Simulation summary

Ga3 O8 Sc1 Zn2 [R-3m, rhombohedral] was studied in HSEsol (remark: doubtful: it includes the strain energy of another functional's geometry), where its mixing enthalpy with respect to Fd-3m ZnGa2O4 and Fd-3m ZnSc2O4 equals 24.43 meV atom⁻¹.